DFT results

Calculations on a randomly mixed alloy of Al₀.₇₄₆Ni₀.₂₅₄ (space group No. 225) with r2SCAN yield a mean atomic volume of 14 Å³/atom.

Calculations on the (101̄0) facet of Hf₂S (space group No. 164) (Hf-terminated, with Hf beneath and, on the other side, S-terminated, with Hf beneath) with r2SCAN yield a surface energy γ̄ (mean of top and bottom surfaces) of 2.00 J/m² and a mean tensile surface stress averaged over in-plane directions of 2.2 N/m.

With r²SCAN+rVV10, we obtain for the (111̄) facet of CuGaTeSe (space group No. 9) (Cu-terminated, with Se beneath, from the bulk band edges) an ionization energy of 5.0 eV.

With r²SCAN with HSE06 band edges, we obtain for an Al vacancy defect (Vac(Al)) in CuAu-ordered GaAlAs₂ (space group No. 115) (remark: further charges may be stable) a ZPL for capture of a valence-band hole (initial charge state -3) of 1.15 eV, a relaxation energy for hole capture in charge state -3 of 0.12 eV, an average phonon energy for hole capture in charge state -3 of 27 meV, a lower bound on the Huang–Rhys factor S for hole capture in charge state -3 of 4.3, a classical hole capture barrier (q = -3) of 2.30 eV and a PL band maximum ħω_max for radiative capture of a VBM hole in charge state -3 of 1.03 eV.

With r²SCAN+rVV10 with HSE06 band edges, we obtain for a Si substitutional on Ga (Si(Ga)) in Ga₂AlSb₃ (space group No. 119) a (1+/0) level relative to the valence band maximum of 1.09 eV and a (1+/0) level's depth below the conduction band minimum of 0.09 eV.

Calculations on the Al-F pair (Al(Sn)–F(O)) in rutile SnO₂ (space group No. 136) with HSE06 (remark: shallow levels aren't counted) yield a highest stable charge state of 1 e and a most negative thermodynamically stable charge state of 0 e.

With r²SCAN with HSE06 band edges, we obtain for a W substitutional on Nb (W(Nb)) in LuNbO₄ (space group No. 13) (remark: further charges may be stable) a N_unpaired (q = +1) of 0.00 and a N_unpaired (q = 0) of 1.

Calculations on ZnTe (space group No. 63) with r²SCAN+rVV10 yield an enthalpy of formation of -0.3 eV per atom. When ZnTe (F-43m) is measured, the formation enthalpy is -119.3 kJ/mol, or -0.6182 eV/atom (298 K).

With r²SCAN+rVV10, we obtain for the (010) facet of AuSeO₃ (space group No. 2) (Se-terminated, with O beneath) a specific surface energy of 0.2 J/m².

Calculations on Se vacancy in Zn2TeSe (space group I-42d) with r²SCAN+rVV10 with HSE06 band edges (remark: further charges may be stable) yield a (2+/0) level relative to the valence band maximum of 0.90 eV, a (2+/0) level's depth below the conduction band minimum of 1.39 eV, a (0/2−) level relative to the valence band maximum of 1.70 eV and a (0/2−) level's depth below the conduction band minimum of 0.59 eV.

With r²SCAN with HSE06 band edges, we obtain for interstitial Zn in Zn3O(SO4)2 (space group P21/m) (remark: further charges may be stable) a (2+/0) level relative to the valence band maximum of 3.50 eV and a (2+/0) level's depth below the conduction band minimum of 2.12 eV.

Calculations on Si on N's site in α-Si3N4 (space group P31c) (site 2a at 0 0 0.29) with DD-RSH-CAM (remark: further charges may be stable) yield a (1+/0) level relative to the valence band maximum of 4.66 eV, a (1+/0) level's depth below the conduction band minimum of 2.63 eV, a (0/1−) level relative to the valence band maximum of 5.04 eV and a (0/1−) level's depth below the conduction band minimum of 2.26 eV.

With r2SCAN, we obtain for the (100) facet of Mg₄Ir₇As₆ (space group No. 229) (terminated by a half-occupied layer of Mg₄Ir₂, with As beneath) a work function φ of 3.9 eV.

With r2SCAN, we obtain for the (201̄) facet of CuMg₂O₃ (space group No. 12) (O-terminated, with Mg beneath) a displacement of surface oxygen atoms away from the middle of the slab of -0.09 angstrom.

With r²SCAN+rVV10, we obtain for the (001) surface of Sr6Bi2AsP (space group P21/c) (ending in half a plane of Sr2Bi2 over 2 Sr, from the bulk band edges) an electron affinity of 2.8 eV.

With r²SCAN with HSE06 band edges, we obtain for Li on Zn's site in Mg3ZnS4 (space group P-43m) a ZPL (e⁻ capture at q = 0) of 3.03 eV, a Franck-Condon shift d_FC for capture of an electron by a center of charge 0 of 0.86 eV, a mean phonon energy ħω for electron capture at q = 0 of 31 meV, a lower bound on the electron–phonon coupling strength (Huang–Rhys S) for electron capture at defect charge 0 of 27.8, a classical barrier height E_b for radiationless electron capture at defect charge 0 of 1.37 eV and a peak emission energy E_em for electron capture at charge 0 (if radiative) of 2.17 eV.

With r2SCAN, we obtain for a dilute Sc substitutional on Mn (Sc(Mn)) in AlB2-type MnB₂ a dissolution energy at saturation of 1.12 eV and a solute misfit volume of 6.0 Å³ per solute atom.

Calculations on a random alloy of Sr0.3Ba2.7V2O8 (space group R-3m) with r2SCAN yield an enthalpy of formation of -3.1 eV per atom.

With r²SCAN with HSE06 band edges, we obtain for a Hf vacancy defect (Vac(Hf)) in HfOS (space group No. 198) (remark: further charges may be stable) a ZPL (e⁻ capture at q = -3) of 2.07 eV, a Franck-Condon shift d_FC for capture of an electron by a center of charge -3 of 0.62 eV, a mean phonon energy ħω for electron capture at q = -3 of 38 meV, a lower bound on the electron–phonon coupling strength (Huang–Rhys S) for electron capture at defect charge -3 of 16.3, a classical barrier height E_b for radiationless electron capture at defect charge -3 of 0.85 eV and a peak emission energy E_em for electron capture at charge -3 (if radiative) of 1.45 eV.

Calculations on a Mg-on-Ba antisite defect (Mg(Ba)) in BaMg₃TiN₄ (space group No. 8) with r²SCAN with HSE06 band edges yield a (0/1−) level relative to the valence band maximum of 2.89 eV and a (0/1−) level's depth below the conduction band minimum of 0.44 eV.

Calculations on PtCrTe₄ (space group No. 10) with r²SCAN+rVV10 yield a calculated electronic band gap of a single layer of 0.00 eV.

With HSE06, we obtain for F on Se's site in Ag2SnSe3 (space group Imm2) (site 4d at 0 0.17 0.25) a (1+/0) level relative to the valence band maximum of 0.05 eV and a (1+/0) level's depth below the conduction band minimum of 0.06 eV.

Calculations on the (100) facet of BaBiO(BO₃) (space group No. 62) (BiO₃B-terminated, with O beneath, from the bulk band edges) with r2SCAN yield an electron affinity of 2.5 eV.

Calculations on the (101) facet of InGaSb₂ (space group No. 122) (terminated by a half-occupied layer of Sb, with In beneath) with r²SCAN+rVV10 yield a specific surface energy of 0.7 J/m².